Computed values

formula; space group; case; theory; remark; result
amorphous Al2O3 with 7.2 F atoms/nm²; -; "surface Al atom (bonded to F and 3 O; 1.6 Å below the adsorbate-free surface's top heavy atom) beside intact adsorbed NH3, surface concentration Γ = 0.90 nm⁻²"; PBEsol ΔSCF on r²SCAN+rVV10 geometries; "its lab check passed, but had no case like this; one small patch, and a learned potential made the glass; the surface is metastable, as it has a lower form; its calibration, in a metal, may not carry over; a bond of the surface opens"; Al 2p3/2 XPS binding energy referred to the vacuum level of the surface before adsorption and calibrated to a single measured peak 80.83 eV
α-cristobalite SiO2(101) surface with 4.9 single silanol groups per nm²; -; "Hf atom (in C6H15HfO3; bonded to 3 O, and to 2 O of the surface) of the adsorbed product of the step O-Hf(OiPr)3* + H2O → O-Hf(OH)(OiPr)2* + iPrOH (earlier: Hf(OiPr)4 monomer binds at O-H and loses OiPr as iPrOH), surface concentration Γ = 0.61 nm⁻²"; r²SCAN+rVV10; the product may have lower forms; "shortest Hf-O bond distance 1.91 Å; distance from Hf to its farthest bonded O neighbor 2.03 Å; minimum adsorbate–substrate bond length d(Hf–O) 1.94 Å; d_max(Hf–O) to the surface 2.41 Å; vertical distance above the highest heavy atom of the adsorbate-free surface 1.2 Å"
gallium(III) phosphide (GaP); F-43m, #216; (111) extrinsic stacking fault; PBEsol on r²SCAN geometries; -; electron potential energy discontinuity at the fault, positive if higher on the cation-face side -0.012 eV
Pca2_1 Hf0.5Zr0.5O2:(La,Sc) with 3.12% La and 3.12% Sc on the cation sublattice and 1.56% charge-compensating V_O on the O sublattice; -; σ = 0, Hf15Zr15LaScO63 SQS (one configuration), homogeneous P reversal through P4_2/nmc; PBEsol; "the same calculation in r2SCAN+rVV10 missed its lab check; the tetragonal structure is distorted; real films switch at far lower fields"; "Ec,int from the path's maximum slope, forward direction 15.9 MV/cm; intrinsic switching field from the maximum slope of the energy path, backward 10.6 MV/cm"
decomposition of surface-bound OCH(O)NCHO to surface-bound OCHNCHO and oxygen adatom on Cu(111); -; -; rev-vdW-DF2; not checked against measurements; ΔEr (each adsorbed species calculated separately) -0.49 eV
the reaction Ru(cyclo[C(CHCH3)CHCHCHCHCH])(CH2CHCHCH2)* → Ru(CH2CHCHCH2)* + cyclo[C(CHCH3)CHCHCHCHCH]* on Ru(10-11); -; -; r²SCAN+rVV10//rev-vdW-DF2; "this method puts whole depositions too far uphill; a bond is so stretched that an adsorbate may be little more than its pieces"; ΔEr (each adsorbed species calculated separately) -0.37 eV
InGaZnO4 (amorphous, low density, 5.24 g/cm³); -; "Ga atom (with a share of the trapped electrons; neighbours O at 1.86, 1.88 and 1.88 Å; nearest metal In at 2.70 Å; 3.15 Å from the defect) at interstitial H (charge -1; as a hydroxyl; nearest metals In at 2.4 Å, In at 2.5 Å, Zn at 2.6 Å, Zn at 2.8 Å and Ga at 3.1 Å)"; HSE06 ΔSCF on r²SCAN geometries; "not checked against measurements; a learned potential made the glass; metals trap two of the electrons, and in HSE06 such forms are almost never as stable as charge +1; includes a lasting rearrangement of the glass; without the cell's charged background, about 0.2 eV higher per unit of positive charge"; Ga 2p core-level binding energy shift relative to the Ga average in the defect-free film -0.77 eV
W adatom on the bcc W(111) surface; -; unreconstructed surface, larger 135-site supercell; RPBE; "the same calculation in r2SCAN missed its lab check; this ideal face wouldn't be stable in equilibrium"; saddle-point energy for migration relative to the initial site 2.38 eV